DFT results

According to TASK, near-interfacial O_i defect in an a-Al$_2$O$_3$/a-InGaZn$_4$O$_7$ stack (interface 1, depth 6.7 Å (a-InGaZn$_4$O$_7$), coordinated by 2 O at charge +2 and by 1 Ga, 1 In, 2 Zn at charge -2) (remark: one site in one model; the glass itself may hold the carrier; the same calculation in HSE06 missed its lab check) has a 0/-2 CTL referenced to the VBM of amorphous InGaZn$_4$O$_7$ of 0.47 eV. At the hybrid DFT (HSE06) level, nitrogen substituting for oxygen near the interface of amorphous HfO$_2$ on amorphous InGaZn$_4$O$_7$ (a-InGaZn$_4$O$_7$ side, 0.8 Å from interface 2, local coordination 1 Hf + 1 In + 2 Zn) (remark: one site in one model; the glass itself may hold the carrier; includes a wider rearrangement of the stack; not converged with the cell's size; this method missed its lab check) shows a +4/-1 CTL referenced to the VBM of amorphous InGaZn$_4$O$_7$ of 2.16 eV, a thermodynamic transition level (+4/-1), energy below the conduction band minimum of amorphous InGaZn$_4$O$_7$ of 0.31 eV, a +4/-1 CTL referenced to the VBM of amorphous HfO$_2$ of 2.18 eV and a thermodynamic transition level (+4/-1), energy below the conduction band minimum of amorphous HfO$_2$ of 3.37 eV.